Simulation summary

DFT-r2SCAN gives Eu5Si3H (space group #97) an average atomic basin volume of europium from Bader analysis of 22.1 Å³, an average atomic basin volume of silicon from Bader analysis of 34.9 Å³ and an average atomic basin volume of hydrogen from Bader analysis of 11.0 Å³.